Simulation summary

HSE gives TaNi$_2$Al$_2$Ge (No. 139) (remark: doubtful: the cell and its end members may not have kept one structure) an energy of mixing from TaNi2Al3 and TaNi2Ge3 in the P4/mmm structure of -65.99 meV/atom. HSEsol gives TaNi$_2$AlGe$_2$ (No. 107) (remark: doubtful: the cell and its end members may not have kept one structure) an energy of mixing from TaNi2Al3 and TaNi2Ge3 in the P4/mmm structure of -52.12 meV/atom. r²SCAN predicts that Ta$_2$Ni$_4$AlGe$_5$ (No. 139) (remark: doubtful: the cell and its end members may not have kept one structure) has an energy of mixing from TaNi2Al3 and TaNi2Ge3 in the P4/mmm structure of -19.89 meV/atom.